Calculated properties

[r2SCAN+U] NiCs₂O₃ [C2/m]: formation enthalpy = -1.2 eV/atom
[r²SCAN] Mg₂TaO₆B [Cmcm]: formation enthalpy = -2.9 eV/atom
[r2SCAN+D4] OH₂I₂Cl [C2]: formation enthalpy = -0.6 eV/atom
[r²SCAN] MgK₂C₄ [I4̄2d]: formation enthalpy = 0.2 eV/atom
[r2SCAN+U+rVV10] CoReO4 [Cmmm]: formation enthalpy = -1.6 eV/atom
[GGA-PBE] Cr₂V₂Si₃B₂ [Cmmm]: formation enthalpy = -0.4 eV/atom
[r2SCAN+U+rVV10] TiBr₂Cl [Cmcm]: formation enthalpy = -1.5 eV/atom
[r²SCAN] OsMnHf₂ [Fm3̄m]: formation enthalpy = -0.4 eV/atom
[r2SCAN+U] Fe₆Ba₂O₁₁ [R3]: formation enthalpy = -2.0 eV/atom
[r2SCAN+rVV10] Mn₆P₂Se₃ [R3m]: formation enthalpy = -0.7 eV/atom
[r²SCAN] RhMg₂Li [Fm3̄m]: formation enthalpy = -0.4 eV/atom
[r²SCAN] LaSbTeO₆ [P6₃22]: formation enthalpy = -1.9 eV/atom
[r²SCAN] SrTiF5 [C2/c]: formation enthalpy = -3.9 eV/atom
[HSE] TiZr₃Ba₄O₁₂ [Im3̄m]: formation enthalpy = -3.4 eV/atom
[r²SCAN] Hf₂BiCsO₆ [Pmn2₁]: formation enthalpy = -2.8 eV/atom
[r²SCAN] V4CN3 [Pm-3m]: formation enthalpy = -1.0 eV/atom